First-principles data

Formula  Functional  Remark  Result
face-centered cubic Ag(110) on an orthorhombic Sb₂Se₃(101) substrate, lattice match 4  r2SCAN+rVV10  this method failed a lab check: work of separation  work per unit area to separate the interface into two free surfaces 0.855 J m-2
tetragonal GeO₂(110) on an orthorhombic BaPbO₃(100) substrate  r2SCAN+rVV10  -  work per unit area to separate the interface into two free surfaces 2.21 J m-2; closest atomic contact across the interface 1.83 angstrom; dipole potential step across the interface 1.69 eV
monoclinic ZrO₂(110) on top of wurtzite-derived Mg₂PN₃(100)  r2SCAN+rVV10 with HSE06 band edges  -  valence-band offset (ZrO₂ minus Mg₂PN₃) -2.05 eV; conduction-band offset (ZrO₂ minus Mg₂PN₃) -2.00 eV
cubic Li₂S(111) on top of cubic GaAs(111)A, lattice match 3  r2SCAN+rVV10 with HSE06 band edges  -  valence-band offset (Li₂S minus GaAs) -2.19 eV; conduction-band offset (Li₂S minus GaAs) 0.833 eV
NiSi contact on InAs(001)  r2SCAN with HSE06 band edges  this method failed a lab check: a barrier's change between two contacts on one III–V crystal; this method failed a lab check: a barrier's change between two nitrides or other such compounds on Si or Ge  n-type Schottky barrier height -0.348 eV; p-type Schottky barrier height 0.598 eV
Fe(110)/1L MoSi₂N₄  r2SCAN+rVV10  -  work of separation without relaxation 0.447 J m-2; out-of-plane spacing between the 2D layer and the electrode 3.16 angstrom; WF of the contact 4.81 eV; vacuum level shift on adding the 2D layer -0.984 eV
cubic GeTe(110) on top of tetragonal ScPO₄(100)  r2SCAN+rVV10 with HSE06 band edges  -  valence-band offset (GeTe minus ScPO₄) 4.45 eV; conduction-band offset (GeTe minus ScPO₄) -1.97 eV
monoclinic PaOBr₃(001) on a cubic GaAs(110) substrate  r2SCAN+rVV10  -  work per unit area to separate the interface into two free surfaces 0.123 J m-2; closest atomic contact across the interface 3.12 angstrom; dipole potential step across the interface 0.241 eV